First-principles data

According to DFT (PBEsol), Hf2SnSiO8 in I-4m2 (+2.4% uniaxial strain along [110], other dimensions held) has a calculated smallest direct gap of 3.123 eV.

According to HSE06@PBE, LuNbO4 in Pmc21 has a calculated smallest direct gap of 5.279 eV.